Formula, Space group, System, Functional, Remark, Result
uranyl fluoride (UO2F2), "R-3m, No. 166", "two-dimensional (2D) nanosheet, 3 layers thick", DFT (r2SCAN), -, hole conductivity effective mass (directional harmonic mean) 4.843 mₑ
ScY7O12, "Pm, No. 6", -, DFT (r2SCAN), doubtful, hole conductivity effective mass (directional harmonic mean) 1.496 mₑ
AlIn4P3Sb2, "I-4m2, No. 119", -, DFT (r2SCAN), -, hole conductivity effective mass (directional harmonic mean) 0.141 mₑ
GaRbF3, "P-1, No. 2", -, r2SCAN+D3(BJ)-ATM+SOC, doubtful, hole conductivity effective mass (directional harmonic mean) 5.133 mₑ
Al2TeSe4, "I4/m, No. 87", -, MS-B86bl, -, hole conductivity effective mass (directional harmonic mean) 1.106 mₑ
InScN2, "Pmc2_1, No. 26", -, GAM, -, hole conductivity effective mass (directional harmonic mean) 1.914 mₑ; VRH shear modulus G 50.64 GPa; VRH Young's modulus 133.2 GPa; Poisson's ratio (Voigt–Reuss–Hill average) 0.315; polycrystalline longitudinal sound velocity 6.125 km s⁻¹; transverse wave speed c_T in a polycrystalline solid 3.183 km s⁻¹
Ga4SiGeSe2, "I-4, No. 82", -, hybrid DFT (HSE06), -, hole conductivity effective mass (directional harmonic mean) 0.184 mₑ; energy relative to the composition-weighted average of Ga2GeSe and Ga2SiSe in their I-42d forms 0.328 meV/atom
Ga4Se3S, "C2/m, No. 12", "two-dimensional (2D) nanosheet, 2 layers thick", r2SCAN-L, -, hole conductivity effective mass (directional harmonic mean) 3.100 mₑ